DFT results

HfPt2Se5Te in P3m1, -2.4% biaxial strain in the (0001) plane, other dimensions held by rVV10 (remark: without LO-TO splitting) => highest Γ-point phonon frequency 218 cm^-1
Pb6CdTe7 in I4/mmm by WC (remark: doubtful: it includes the strain energy of another functional's geometry) => formation energy per atom -0.34 eV per atom